Compound  Symmetry  Case  Method  Result  experiment
W5Si3  I4/mcm  -  PBEsol  theoretical band gap 0.0 eV  band gap = 0 eV (a metal, no gap)
Y4HfIr5  P4/mmm  neutral Y vacancy, Y-rich  r2SCAN  E_form 3.3 eV  -
tetragonal ScSnO  P4/nmm, No. 129  -  PBEsol  E_form -2.1 eV per atom  -
triclinic Zr7N8  P-1, No. 2  dilute solid solution of sulfur  r2SCAN  enthalpy of solution of S substituting for N 0.01 eV; ΔH_sol(S on N site) at saturation 2.12 eV; volume change per S atom substituting for N 9.1 Å3  -
FeIr3  I4/mmm  (110) surface  r2SCAN  E_vac − EF 4.7 eV  -
monoclinic La4Ti5Si4O22  C2/m, No. 12  -  r2SCAN  calculated density 4.93 g cm⁻³; ΔE vs. competing phases -3 meV per atom; cohesive energy 6.83 eV per atom  -
La6Ge2SbTe3  C2/m  -  r2SCAN+rVV10  calculated density 6.19 g cm⁻³; ΔE vs. competing phases -1 meV per atom; cohesive energy 5.24 eV per atom; D(EF) 0.23 per eV per atom  -
hexagonal Hf2SnP  P63/mmc, No. 194  -  r2SCAN  E_form -0.9 eV per atom  -
HfRhGa  Pnma  (100) surface  r2SCAN  surface energy 1.9 J/m²  -
Ca3Mn2O7  I4/mmm  -  r2SCAN  maximum local moment m_max 2.36 μB; Js 0.00 T; FM stabilisation energy against the most favourable competing order -89 meV per magnetic atom  -
monoclinic ordered CuGa0.5Al0.5SeS  C2, No. 5  (110) surface  r2SCAN  surface energy 0.5 J/m²  -
MgZnTe2  P-4m2  -  DD-r2SCANH with spin-orbit coupling  theoretical band gap 2.7 eV  -
hexagonal ZrMn2  P63/mmc, No. 194  (10-10) surface  r2SCAN  hydrogen adsorption energy calculated with the r²SCAN functional -0.97 eV; nitrogen adsorption energy calculated with the r²SCAN functional -2.52 eV; difference in adsorption energies (H minus N) at the r²SCAN level 1.55 eV  -
monoclinic ordered ZrSe1.5S1.5  Pm, No. 6  -  r2SCAN+D4  volume 23 A^3/atom  -
orthorhombic Ba2CdP2  Cmc21, No. 36  -  HSE06  theoretical direct band gap 1.36 eV; theoretical Eg (with SOC) 1.35 eV  -
CsCl-type MgRh  Pm-3m  -  r2SCAN  net magnetization 0.0 μB per atom  -